Calculated properties

Formula	Symmetry	Case	Theory	Remark	Result
C5 Nb2 Ta4(110)	C2/m, no. 12	4.5 Å thick	DFT-HSE06	-	electron work function 3.54 eV
Ca1 Sb1(10-10)	P6_3/mmc, no. 194	4.1 Å thick	PBEsol+D3(BJ)	doubtful	electron work function 2.94 eV
tetragonal rutile VO2	-	-	WC	-	electronic DOS in a window of about ±0.4 eV centered on the Fermi energy 0.505 states/eV per atom; spin polarisation near the Fermi level 81.51 %; largest single-site spin moment (m_max) 0.812 μB
Al2 As2 Ga4 N1 P3	Pm, no. 6	-	DFT-HSE06	-	calculated energy gap 0.32 eV
Ga2 Ni3 Sc1(10-10)	P6_3/mmc, no. 194	10.5 Å thick	SCAN+rVV10	-	electronic DOS in a window of about ±0.2 eV centered on the Fermi energy 0.599 states/eV per atom
F3 In1 Tl1(110)	C2/m, no. 12	8.4 Å thick	DFT-PBEsol	-	VBM depth below vacuum 6.13 eV
O4 Sc1 Ta1	P2/m, no. 10	neutral Ta monovacancy, pure-element reservoirs, 24-atom supercell	r²SCAN+rVV10	doubtful: the cell, or its vacuum, may be too small for this result	energy of formation 14.22 eV
Fe2CoPt	I-4m2	(100) surface, 5.4 Å film	HISS	doubtful: the cells may be in different spin or electronic states, so their differences needn't come from the stated change	electronic DOS in a window of about ±0.2 eV centered on the Fermi energy 0.212 states/eV per atom; spin polarisation near the Fermi level -0.88 %; largest single-site spin moment (m_max) 3.476 μB
Ga1 In3 Se4	Pmm2, no. 25	Hg substituting for Ga, 1-in-4 replacement	DFT (LDA)	doubtful: it includes the strain energy of another functional's geometry	substitution energy 1.04 eV
Ca9Mg9Pd17AuSi18	R3m	-	DFT-HSE06	-	electronic DOS in a window of about ±0.4 eV centered on the Fermi energy 0.341 states/eV per atom
Au2 Ga1 Zr1(110)	Fm-3m, no. 225	7.0 Å thick	DFT-r2SCAN	-	specific surface energy 1.21 J m⁻²
Hf4RhAu	P4/mmm	-	LAK	-	electronic DOS in a window of about ±0.4 eV centered on the Fermi energy 0.503 states/eV per atom